## *CH3NHCH2 → *CH3NHCH + *H over W(110)
r2SCAN+rVV10//rev-vdW-DF2 results
remark: the same calculation in rev-vdW-DF2 missed its lab check
activation energy from the adsorbed reactant: 0.49 eV

## the reaction Ru(tmm)* → Ru(CH2C(CH)CH2)* + H* on Al-terminated RuAl(100) precovered with 1.9 tmm per nm², 1.07 nm² cell, tmm: trimethylenemethane
optB88-vdW//rev-vdW-DF2 results
remark: the same calculation in rev-vdW-DF2 missed its lab check on clean surfaces' barriers; the barrier may be too low, as DFT didn't follow the whole path
activation energy from the adsorbed reactant: 1.78 eV
transition-state energy relative to that on the clean surface, both referenced to the gas phase: -0.07 eV